formula, system, method, remark, activation barrier from the adsorbed reactant [eV]
CCCHCHCHCO(ads) → CHCHCHCC(ads) + CO(ads) on Ir(100), -, optB88-vdW//rev-vdW-DF2, the same calculation in rev-vdW-DF2 missed its lab check, 0.36
reaction Rh(CH2CHCHCH2)(Cp)* → Rh(cyclo[CCHCHCHCH])(CH2CHCHCH2)* + H* on Rh(111) precovered with 5.7 NH per nm², cell cross-section 1.57 nm^2, RPBE//rev-vdW-DF2, "an adsorbate's ring lies on the surface, and has nearly left its metal; an adsorbed state may be short-lived; the reactant is unbound in this method, so this means little", 0.58
reaction Ru(chd)(CO)3* → Ru(chd)(CO)2* + CO* on Ru(10-15) precovered with 5.9 NH per nm², "1.69 nm² cell, chd: 1,3-cyclohexadiene", r2SCAN+rVV10//rev-vdW-DF2, "the same calculation in rev-vdW-DF2 missed its lab check on clean surfaces' barriers; the layer rearranges into a higher form than its reference, and a lower one may exist; an adsorbed state may be short-lived; the search may have missed a lower arrangement of the layer", 0.19
the reaction SiH(CH3)3* → Si(CH3)3* + H* on Mo(110) precovered with 7.1 CH3 per nm², 1.12 nm² cell, RPBE//rev-vdW-DF2, "the reactant is unbound in this method, so this means little", 1.40